Ca<sub>5</sub>Ge<sub>2</sub>Si in I4/mcm / DFT (r2SCAN) / absorption of a small sphere in water (400 to 700 nm): 13 μm²/μm³ / absorption of a small sphere in water (700 to 1350 nm): 2.8 μm²/μm³
Al<sub>2</sub>AuTi<sub>2</sub> in P4/mbm / DFT (r2SCAN) / permittivity at 633 nm (ε1): 3.1 / permittivity at 633 nm (ε2): 24
AlRh<sub>6</sub>Cr in P4/mmm / DFT (r2SCAN) / states at the Fermi level: 0.81 per eV per atom
MgLaSiH in P4/nmm / DFT (r2SCAN) / formation energy: -0.65 eV/atom
PdSrLi in P4/nmm / DFT (r2SCAN) / reflectance (450 nm): 46 % / reflectance (550 nm): 44 % / reflectance (633 nm): 51 % / reflectance (650 nm): 52 %
KBrCl in C2/m / hybrid DFT (HSE06) / calculated band gap: 3.60 eV
Nb6Mo5Pd in Immm / DFT (r2SCAN) / states at the Fermi level per eV per atom of its element (Nb 4d): 0.38 / states at the Fermi level per eV per atom of its element (Mo 4d): 0.51 / states at the Fermi level per eV per atom of its element (Pd 4d): 0.28
WYB<sub>3</sub> in P2<sub>1</sub>/m / DFT (r2SCAN) / interband ε2 (0.5 eV): 43 / interband ε2 (0.75 eV): 35 / interband ε2 (1 eV): 31 / interband ε2 (1.25 eV): 27 / interband ε2 (1.5 eV): 22 / interband ε2 (2 eV): 17
BiP<sub>5</sub>O<sub>14</sub> in Pnma / hybrid DFT (HSE06) / calculated least direct gap: 7.08 eV / calculated band gap with spin-orbit coupling: 5.86 eV / calculated least direct gap with spin-orbit coupling: 5.87 eV
KAg2YF6 in R3 / DFT (r2SCAN) / distance to the next valence band: 0.00 eV
PtRhNi in I4mm / DFT (r2SCAN) / permittivity at 633 nm (ε1): -19 / permittivity at 633 nm (ε2): 28
CaTl<sub>2</sub>O<sub>4</sub> in Cmcm / DFT (r2SCAN) / electrons per atom (filled shells, Tl 6s): 0.8 / band centre from the valence band top (filled shells, Tl 6s): -5.35 eV / electrons per atom (filled shells, Tl 6p): 0.7 / band centre from the valence band top (filled shells, Tl 6p): -3.07 eV / electrons per atom (filled shells, O 2p): 5.0 / band centre from the valence band top (filled shells, O 2p): -2.08 eV